The (112) surface of LiBiF4 (I41/a) was studied in r²SCAN+rVV10, where its surface energy equals 0.57 J/m².

Within r²SCAN+rVV10, monoclinic Cs<sub>2</sub>SiSe<sub>4</sub> (C2/m, no. 12) is found to have an elongation of the equilibrium shape of 1.34, a flatness of the equilibrium shape of 1.1, a share of the equilibrium shape on its main form of face of 32 %, a mean surface energy of the equilibrium shape of 0.23 J/m², a formation energy of a 5 nm particle of -0.980 eV per atom and a sphericity of the equilibrium shape of 0.891.

K2UTeO7 (P21/c) was studied in DD-r²SCANH with spin-orbit coupling, where its excess of the least direct gap over the band gap by DD-r2SCANH equals 0.04 eV.

Within r2SCAN, a (10-13)-oriented surface of trigonal ScTa<sub>4</sub>C<sub>4</sub> (P-3m1, no. 164) is found to have a surface energy of 2.01 J/m².

Within r2SCAN, shandite-type Ni<sub>3</sub>In<sub>2</sub>Se<sub>2</sub> (remark: the magnetic order is undecided) is found to have a net moment of 0.04 μB per atom.

A (112)-oriented surface of tetragonal ThNiSi (I4<sub>1</sub>md, no. 109) was studied in RPBE, where its adsorption energy of H by RPBE equals -0.71 eV, its adsorption energy of S by RPBE equals -2.57 eV and its adsorption energy of H less that of S by RPBE equals 1.86 eV.

cubic PbTcO<sub>3</sub> (Fd-3m, no. 227) was studied in r2SCAN, where its shear modulus equals 77 GPa and its Young's modulus equals 199 GPa.

trigonal W<sub>5</sub>InB<sub>18</sub> (P3m1, no. 156) was studied in r2SCAN, where its volume equals 9.6 Å³ per atom.

The (01-12) surface of Li3AgSn (R3m) was studied in r²SCAN+rVV10, where its surface energy equals 0.77 J/m².

Within r²SCAN+rVV10, monoclinic SnC<sub>6</sub>P<sub>2</sub>H<sub>18</sub>Cl<sub>4</sub> (P2<sub>1</sub>/c, no. 14) is found to have a lattice energy of 159.5 kJ/mol.

Within DD-RSH-CAM with spin-orbit coupling, orthorhombic Ag<sub>3</sub>AsS<sub>4</sub> (Pmn2<sub>1</sub>, no. 31) is found to have a calculated band gap of 2.04 eV.

greenockite (CdS) was studied in HSE06+D3, where its calculated least direct gap equals 2.28 eV, its calculated band gap with spin-orbit coupling equals 2.26 eV, its density equals 4.89 g/cm³ and its energy above competing phases equals -379 meV/atom. In the lab, CdS (P63mc) shows a band gap of 2.42 eV (bulk), a band gap of 2.4 eV (greenockite) and a density of 4.82 g/cm³ (greenockite, hexagonal).

Within r²SCAN+rVV10, SrLaO2(O2) (Amm2) is found to have a largest atomic moment of 0.30 μB, a magnetisation of 0.00 T and a lead of parallel spins over the best other order of -2 meV per magnetic atom.

Within G0W0@r²SCAN, zinc-blende ZnSe (F-43m) (start: r²SCAN) is found to have a least direct gap by G0W0 from r2SCAN of 2.81 eV and an excess of the least direct gap over the band gap by G0W0 from r2SCAN of 0.00 eV. Measurements on ZnSe (F-43m) find a band gap of 2.8 eV (0 K).

A (010)-oriented surface of monoclinic CaLaCrMoO<sub>6</sub> (Pc, no. 7) was studied in PET-MAD, on structures that it relaxed and DFT didn't (remark: on (010), C next to Cr, H to O), where its energy of CH4's fragments side by side by a learned potential, which relaxed the structures equals 0.70 eV.

Within RPBE, the (210) surface of ZrMoGe (Pnma) (remark: on (210), nearest to Mo and Zr) is found to have a barrier to splitting gaseous N2 in RPBE of 0.02 eV.

Within r2SCAN, tetragonal Bi<sub>31</sub>MnO<sub>32</sub>Se<sub>16</sub> (P4mm, no. 99) is found to have a volume of 18.6 Å³ per atom.

A (110)-oriented surface of half-Heusler NbCoSb was studied in r²SCAN+rVV10, where its surface energy equals 1.34 J/m².

monoclinic SnIrSe (P2<sub>1</sub>/c, no. 14) was studied in r2SCAN, where its calculated band gap equals 0.55 eV.

Within HSE06, triclinic Ca<sub>7</sub>HgGe<sub>16</sub>O<sub>40</sub> (P1, no. 1) is found to have a net moment of 0.00 μB per atom.

Within r²SCAN+rVV10, orthorhombic Nd<sub>3</sub>Ir (Pnma, no. 62) is found to have an elongation of the equilibrium shape of 1.1, a flatness of the equilibrium shape of 1.058, a share of the equilibrium shape on its main form of face of 17 %, a mean surface energy of the equilibrium shape of 1.13 J/m², a formation energy of a 5 nm particle of -0.221 eV per atom and a sphericity of the equilibrium shape of 0.97.

Within r2SCAN, trigonal CoCuSb<sub>2</sub> (P-3m1, no. 164) is found to have an energy of formation of 0.00 eV per atom.

A (210)-oriented surface of orthorhombic CuIn (Pnma, no. 62) was studied in RPBE, where its work function equals 3.88 eV.

A (100)-oriented surface of orthorhombic Zr<sub>2</sub>Zn<sub>3</sub>Al (Pmm2, no. 25) was studied in r2SCAN, where its surface energy equals 1.81 J/m².